Computed values

When corundum-type V2O3 [R-3c] is calculated with r²SCAN+rVV10, the density of states within about 0.4 eV of the Fermi level is 0.484 states/eV per atom, the spin polarisation near the Fermi level is 99.10 % and the largest spin moment on one atom is 1.658 μB. In experiments on V2O3 (R-3c), the ordered moment is 1.2 μB (for V).
When Se8 Ti3 Zr1 [P2/m] is calculated with r²SCAN+D3(BJ), the density is 5.272 g/cm³, the mean distance to the nearest neighbour is 2.567 Å, the lattice constant a is 6.062 Å, the lattice constant b is 7.216 Å, the lattice constant c is 6.240 Å and the β of the conventional cell is 90.08 °.
When S3 Se1 Si1 Sn2 [Cm] is calculated with r2SCAN meta-GGA (remark: doubtful: the cell and its end members may not have kept one structure), the energy of mixing from Sn2SiSe4 and Sn2SiS4 in the Cm structure is -6.883 meV/atom.
We ran DFT (PBEsol) on a (010)-oriented Mo1 Ti1 surface [Pmmn] (11.0 Å film) and found that its surface energy is 2.81 J/m2.
When P substituting for Te (PTe) in Nb3 Te2 [I4/mmm] (1 in 10) is calculated with r²SCAN+D3(BJ), the substitution energy is -0.34 eV.
When Sb substituting for Ge (SbGe) (site 2 of 2) in Ba1 Ca1 Ge2 Rh2 [P4mm] (1 in 8) is calculated with HSE06 hybrid DFT, the substitution energy is -0.01 eV.
When Ag1 Au1 Sn1 [F-43m] is calculated with r²SCAN+SOC, the density of states within about 0.2 eV of the Fermi level is 0.363 states/eV per atom and the mean Fermi velocity is 11.29 10⁵ m/s.
We ran r2SCAN meta-GGA on a neutral Ir vacancy (VIr) in Ir1 K1 S2 [R-3m] (28-atom cell) and found that its calculated widest gap near the Fermi level is 1.312 eV and its calculated gap between filled and empty levels is 0.000 eV.
When a thin film exposing the (110) face of Hf3 Mo1 Ru2 (about 11 Å thick, with Fe for the outermost Ru) is calculated with HSE06 hybrid DFT (remark: doubtful), the magnetic moment is 0.45 μB/atom.
When In substituting for Sn (InSn) in Ge1 Mo3 Nb3 Sn1 [R3] (1 in 4) is calculated with HSE06 hybrid DFT, the substitution energy is 0.74 eV.
We ran GAM on a (100)-oriented Ag1 Ba1 Sb1 surface [I41md] (7.1 Å film) and found that its work function is 3.33 eV.
We ran DFT (PBEsol) on P substituting for O (next to 1 Sn) in Sr4MnSnO8 [P4/mmm] (1 in 16) (remark: not the ground state; doubtful) and found that its density of states within about 0.4 eV of the Fermi level is 0.312 states/eV per atom and its spin polarisation near the Fermi level is 45.40 %.
When a neutral Fe vacancy (VFe) in F6 Fe1 Nb1 [Fm-3m] (32-atom cell) is calculated with r2SCAN meta-GGA, the net spin moment of the cell is 10 μB and the largest spin moment on one atom is 3.683 μB.
When Cu1 Si4 Zr2 [Cmcm] is calculated with r2SCAN meta-GGA, the density of states within about 0.4 eV of the Fermi level is 0.265 states/eV per atom.
When Mn substituting for Zr (MnZr) in zirconia [P42/nmc] (1 in 8) is calculated with r2SCAN meta-GGA, the net spin moment of the cell is 3 μB and the largest spin moment on one atom is 2.869 μB.
When a (001)-oriented Al2 Au6 Cu1 surface [Fmmm] (12.4 Å film) is calculated with EAM (force field), the surface energy is 0.99 J/m2.
We ran HSE06 hybrid DFT on a neutral Te antisite on the Zn site (TeZn) in Be1 Te2 Zn1 [P3m1] (36-atom cell) and found that its mean outward shift of the defect site's first shell of neighbours is 0.245 Å and its largest shift of a host atom is 0.430 Å.
When Ti substituting for vanadium (Ti_V) (10-fold site) in Ni1 V1 [Pnma] (1 in 16) is calculated with r2SCAN meta-GGA, the lattice constant a is 9.582 Å, the lattice constant b is 3.949 Å, the lattice constant c is 5.002 Å, the mean distance from the doped site to its 10 nearest neighbours is 2.545 Å and the change in volume per atom is 0.655 %.
We ran r²SCAN+D3(BJ)-ATM on Ti substituting for Zr (next to 1 B and 5 N) in Zr5BN4 [I4/m] (1 in 15) and found that its substitution energy is 0.51 eV.
We ran HSE06 hybrid DFT on Sr substituting for Ti (SrTi) in ilmenite-type nickel titanate (1 in 8) (remark: not the ground state) and found that its calculated widest gap near the Fermi level is 1.645 eV, its calculated gap between filled and empty levels is 0.396 eV, its net spin moment of the cell is 14 μB and its largest spin moment on one atom is 1.722 μB.
When Pb substituting for Mg (PbMg) (site 5 of 7) in Al1 Mg14 Zr1 [Amm2] (1 in 28) is calculated with SOGGA, the substitution energy is -0.22 eV.
When the (100) surface of Cs3VO2S2 [Imm2] (6.5 Å film) is calculated with PBEsol+U (remark: doubtful: it includes the strain energy of another functional's geometry), the surface energy is 0.08 J/m2.
We ran HSE06 hybrid DFT on Cu substituting for Ni (CuNi) in Mg1 Ni4 Ti1 [F-43m] (1 in 16) and found that its substitution energy is 0.36 eV.
When a neutral In vacancy (VIn) (site 2 of 2) in Cl6 In2 K1 Y1 [R3] (30-atom cell) is calculated with DFT (PBEsol), the calculated widest gap near the Fermi level is 2.421 eV and the calculated gap between filled and empty levels is 0.317 eV.
We ran HSEsol on Ti4SnN2O [Amm2] and found that its calculated band gap is 0.00 eV.
We ran OFR2 on Pd2 S1 Se1 [P42] (remark: doubtful: it includes the strain energy of another functional's geometry) and found that its energy of mixing from PdSe and PdS in the P42/m structure is 22.51 meV/atom.
When Bi substituting for Zn (BiZn) (site 1 of 3) in Hg1 Te2 Zn1 [P1] (1 in 6) is calculated with HSE06 hybrid DFT (remark: doubtful: it includes the strain energy of another functional's geometry), the substitution energy is 2.46 eV.
We ran DFT (PBEsol) on the (11-20) surface of Ir2CoZn [R3m] (4.0 Å film) and found that its work function is 4.47 eV.
When a thin film exposing the (0001) face of Co3 Cr1 (about 8 Å thick, with Ir for the outermost Co) is calculated with DFT (PBEsol), the mean distance to the nearest neighbour is 2.422 Å, the height between the outermost atoms is 6.118 Å and the distance from a replaced site to the nearest atom of the rest of the film is 2.454 Å.
We ran r2SCAN meta-GGA on Ga1 Pb7 Sn1 [P312] and found that its volume is 29.6 Å³/atom.
When a (100)-oriented Mg1 Mn1 Pd6 surface [I4mm] (5.8 Å film) is calculated with HSE06 hybrid DFT (remark: doubtful: it includes the strain energy of another functional's geometry), the surface energy is 1.45 J/m2.
We ran TPSS on CuNi2In [Cmcm] (remark: doubtful: it includes the strain energy of another functional's geometry) and found that its energy of mixing from Cu3In and Ni3In in the P63/mmc structure is -25.19 meV/atom.